DFT results

HfScRu (space group Pmmm) by r2SCAN → volume 19 A^3/atom
HgSSe₄Zn₄ (space group I4̄m2) by PBEsol → K_0 64 GPa
CuNb₇ (space group I4/mmm), +3.6% [001]/[100] shear strain by PET-OMAD-S (machine-learned potential) → strain energy 1.807 meV/atom, tangential stress 0.975 GPa
AgF₆Ru (space group R3̄) by HLE17 → largest local magnetic moment (spin contribution) 2.200 Bohr magnetons
Fe₇Ni (space group Cmmm), +3.6% equibiaxial strain in (001) by PBEsol → N(E) within ~0.2 eV of E_F 1.007 states/eV per atom, spin polarisation in the vicinity of the Fermi level 8.72 %, largest local magnetic moment (spin contribution) 2.473 Bohr magnetons, direction-averaged in-plane stress σ_ip (positive for tension) 10.57 GPa
AlCu₃Ru (space group I4mm), constrained to the CoCu₃Al lattice by SCAN+rVV10 → theoretical E_g 0.0 eV
Fe2Al3 (space group P-3m1) by LDA (remark: not the ground state; doubtful) → softest optical mode frequency at q = 0 (negative if unstable) 145.0 cm⁻¹
CsBaP (space group P4/nmm) by HSE06 → K_0 16 GPa
Cu₄RhTa (space group F4̄3m) by SevenNet-l3i5 (machine-learned potential) → VRH shear modulus G 46.52 GPa, VRH-averaged elastic modulus E 130.1 GPa, second-order elastic constant C11 293.2 GPa, second-order elastic constant C12 173.0 GPa, second-order elastic constant C44 39.17 GPa, ν_VRH 0.398
Nb3TeS5 (space group P31m), on the lattice of Zr3TeS5 by mTASK → N(E) within ~0.2 eV of E_F 0.787 states/eV per atom
AlCoIrMn (space group P4₂22) by SevenNet-0 (machine-learned potential) → volume 13 A^3/atom
bcc Fe, uniaxial [111] strain of -2.4%, laterally clamped by PBEsol → nearest-neighbor distance averaged over all atoms 2.354 Å, shortest Fe–X distance (X in the first shell) 2.354 Å, distance from iron to the furthest atom in its first coordination sphere 2.405 Å
Ba₃O₆Sr₂Zn (space group C2) by PBEsol (remark: doubtful) → hole effective mass m_h* harmonically averaged over directions 1.902 m_0
Ir₆Pt (space group C2/m) by PBEsol (remark: without LO-TO splitting) → highest-frequency Γ mode without LO–TO splitting 189 cm⁻¹
AgGaTi (space group P6₃/mmc), +1.5% (0001) biaxial strain, out-of-plane dimension fixed by r2SCAN → N(E) within ~0.2 eV of E_F 0.876 states/eV per atom, direction-averaged in-plane stress σ_ip (positive for tension) 4.502 GPa
C₂P₂Te₃ (space group Pnma) by r2SCAN → hole effective mass m_h* harmonically averaged over directions 1.199 m_0
Ba2PdS (space group R-3m), on the lattice of Ba2PdSe by HSE06 → second-order elastic constant C33 51.17 GPa, second-order elastic constant C44 18.36 GPa, ν_VRH 0.239, aggregate compressional wave velocity V_P 3.245 km/s, polycrystalline transverse sound velocity 1.900 km/s, Debye temperature Θ_D from the average sound velocity 190.1 K
FePdSb₂Ti₂ (space group I4̄2d) by EV93 → theoretical smallest valence-to-conduction band gap at the same k-point 0.835 eV
O₇PbTi₃ (space group P2₁/m), ε_[010] = +1.5%, uniaxial by PET-OMat-S (machine-learned potential) → strain energy 1.707 meV/atom, tension-positive uniaxial stress 2.921 GPa
CaLi (space group Pm3̄m) by LAK → theoretical E_g 0.0 eV
BIn₂N₃ (space group P3m1) by r2SCAN → volume 12 A^3/atom
NbS₂Se₂Sn (space group C2/m) by r²SCAN+D3(BJ) → N(E) within ~0.2 eV of E_F 0.418 states/eV per atom
CoPd₁₂Sn₃ (space group P4/mmm) by r2SCAN → net spin moment 0.2 μB per atom
CsPbGeO3F (space group P-6m2) by PBEsol → ΔH_f -1.6 eV atom⁻¹